Computed values

At the r²SCAN+rVV10 level, Rb2ICl (Amm2) shows a harmonic average of the effective mass of holes over crystal directions of 1.786 m_e and an alloy formation enthalpy from the P63/mmc parent compounds RbI and RbCl of 23.08 meV per atom.

At the optB88-vdW level, ZnCd4S5 (R3m) shows a harmonic average of the effective mass of holes over crystal directions of 0.322 m_e.

At the r2SCAN meta-GGA level, CaSn2S3 (I4/mmm) shows a harmonic average of the effective mass of holes over crystal directions of 0.084 m_e.

At the r²SCAN+rVV10 level, InLuLaF7 (Amm2) (remark: doubtful) shows a harmonic average of the effective mass of holes over crystal directions of 4.341 m_e.

According to mTASK, BeHgS2 (I-42d) has a harmonic average of the effective mass of holes over crystal directions of 0.703 m_e.

At the r2SCAN meta-GGA level, Ga2AlN2P (Cm) shows a harmonic average of the effective mass of holes over crystal directions of 0.416 m_e, a VRH shear modulus G of 88.79 GPa, a Hill Young's modulus EH of 221.9 GPa, a Voigt-Reuss-Hill Poisson ratio ν_VRH of 0.250 and a calculated Vickers hardness (empirical relation) of 13.41 GPa.

According to HLE16, AlGaCaS4 (P4/nbm) has a harmonic average of the effective mass of holes over crystal directions of 1.054 m_e.

According to v2-sregTM, GaAgBe2Se4 (I-42m) has a harmonic average of the effective mass of holes over crystal directions of 0.385 m_e.

At the r2SCAN meta-GGA level, CdRb2GeS4 (I-4) shows a harmonic average of the effective mass of holes over crystal directions of 1.234 m_e.

At the r2SCAN meta-GGA level, SiAsN (P213) shows a harmonic average of the effective mass of holes over crystal directions of 0.359 m_e and an alloy formation enthalpy from the Pa-3 parent compounds SiN2 and SiAs2 of 451.8 meV per atom.

According to TASK, Rb2CdThSe4 (P2/m) has a harmonic average of the effective mass of holes over crystal directions of 0.814 m_e.

At the r2SCAN meta-GGA level, In3Ag2LiO6 (C2/m) shows a harmonic average of the effective mass of holes over crystal directions of 1.532 m_e.

At the N12-SX level, SnZnNa2S4 (I-42m) (remark: doubtful) shows a harmonic average of the effective mass of holes over crystal directions of 1.731 m_e.

According to r2SCAN meta-GGA, AuLi4Cl3 (Pm-3m) has a harmonic average of the effective mass of holes over crystal directions of 0.881 m_e.

According to r2SCAN meta-GGA, Na4AgF4Br (Cm) (remark: doubtful) has a harmonic average of the effective mass of holes over crystal directions of 2.393 m_e.

At the r²SCAN+rVV10 level, Ga2SrH6 (R3m) (remark: doubtful) shows a harmonic average of the effective mass of holes over crystal directions of 1.132 m_e.

According to r2SCAN meta-GGA, Hg2ZnMgS4 (I-42m) has a harmonic average of the effective mass of holes over crystal directions of 0.339 m_e.

According to MVS, KSbTe2 (R-3m) (remark: doubtful) has a harmonic average of the effective mass of holes over crystal directions of 0.972 m_e.

According to r2SCAN meta-GGA, Ca2LiNaAsP (Pmm2) (1 + 1 superlattice) (remark: doubtful) has a harmonic average of the effective mass of holes over crystal directions of 2.599 m_e.

According to r²SCAN+D3(BJ)-ATM, Ga3AlO4 (C2) (remark: doubtful) has a harmonic average of the effective mass of holes over crystal directions of 0.749 m_e.

According to SOGGA, CsPH2 (Imm2) has a harmonic average of the effective mass of holes over crystal directions of 0.611 m_e.

According to GGA-PBEsol, HgCd3MgTe5 (R3m) has a harmonic average of the effective mass of holes over crystal directions of 0.104 m_e, a VRH shear modulus G of 13.58 GPa, a Hill Young's modulus EH of 36.62 GPa, an elastic constant C11 of 62.77 GPa and an elastic constant C12 of 31.55 GPa.

According to r2SCAN meta-GGA, CdZn3Be2Te6 (P1) has a harmonic average of the effective mass of holes over crystal directions of 0.270 m_e, a VRH shear modulus G of 26.87 GPa, a Hill Young's modulus EH of 68.47 GPa, a highest phonon frequency at q = 0 for the cell used in the calculation of 438.1 1/cm, an alloy formation enthalpy from the Cc parent compounds BeCd2Te3 and BeZn2Te3 of 5.931 meV per atom and a Voigt-Reuss-Hill Poisson ratio ν_VRH of 0.274.

According to GGA-PBEsol, Ca3Al3Si2NbO14 (P321) (remark: doubtful) has a harmonic average of the effective mass of holes over crystal directions of 2.934 m_e.